Si(100)(2×1)-H, one H atop each dimer atom, etch step (*Si)SiF3 + HF(g) + NH3(g) → *SiH + NH3(g) + SiF4(g) (HF breaking the last Si-Si back bond, with NH3 as the proton's relay; once the site has reacted with 2 HF), 1.18 nm² cell by ωB97M-V//r²SCAN+rVV10 with a CCSD(T) cluster correction (remark: not checked against measurements) → coadsorption energy of the two molecules before reaction (negative = bound) -0.85 eV, ΔE (separated reactants → separated products) -1.54 eV, reaction energy from the separated reactants to the adsorbed products, before desorption -2.05 eV, total desorption energy of both gaseous products 0.51 eV
α-cristobalite SiO₂(101) surface with a single-silanol density of 4.9 nm⁻², reaction O-H* + SiMe3(NMe2) + H2O → O-SiMe3* + HNMe2 + H2O (first ligand exchange), 1.63 nm² cell by ωB97M-V//r²SCAN+rVV10 (remark: not checked against measurements) → coadsorption energy of the two molecules prior to reaction (negative when bound) -1.60 eV, energy of the separated products relative to the separated reactants -1.01 eV, reaction energy from separated reactants to adsorbed products, before desorption -2.02 eV, total desorption energy of the two gaseous products 1.01 eV